Task: estimate the GGA-PBEsol result for a neutral zinc antisite on the scandium site in tetragonal Zn₅ScMg₄ (#123) (40-atom cell, chemical potentials of the pure elements).
Answer: formation energy E_f 0.9 eV